Computed values

Within r2SCAN+rVV10, CrVSbTe3 (Pmn21) (remark: the magnetic order is undecided) is found to have a net moment of 1.0 μB per atom.

Within DFT-r2SCAN, Cr2GaC (P63/mmc) is found to have a shear modulus of 95 GPa and a Young's modulus of 234 GPa.

orthorhombic La<sub>5</sub>Al<sub>12</sub> (Immm) was studied in DFT-r2SCAN, where its energy of formation equals -0.5 eV per atom.

Within DFT-r2SCAN, orthorhombic MnIrSi (Pnma) is found to have a volume of 14 Å³ per atom.

Within DFT-r2SCAN, triclinic NiMnO<sub>3</sub> (P-1) is found to have a largest atomic moment of 2.45 μB, a magnetisation of 0.24 T and a lead of parallel spins over the best other order of -95 meV per magnetic atom. Measurements on NiMnO3 (R-3) find an ordered moment of 2.2 μB (for Mn, neutron diffraction). Measurements on NiMnO3 (ilmenite, R-3) find a saturation magnetisation of 0.126 T (298 K).

monoclinic Th<sub>4</sub>CoPd<sub>14</sub>In (C2/m) was studied in DFT-r2SCAN, where its net moment equals 0.0 μB per atom.

Within r2SCAN+rVV10, monoclinic BiIrO<sub>3</sub> (P2<sub>1</sub>/m) is found to have a calculated band gap of 0.0 eV.

Sr2OTe (I-42d) was studied in DFT-r2SCAN, where its volume equals 29 Å³ per atom.

Within DFT-r2SCAN, ilmenite-type MgSnO<sub>3</sub> is found to have a net moment of 0.0 μB per atom.

Within r2SCAN+rVV10, TiGe2N4 (P-3m1) is found to have an energy of formation of -0.7 eV per atom.

Within DFT-r2SCAN, Ge2RuO6 (P-31m) is found to have a volume of 10 Å³ per atom.

A (001) slab of tetragonal NaMn<sub>2</sub>NS (P4mm) was studied in DFT-r2SCAN (remark: may be polar), where its surface energy equals 0.6 J/m².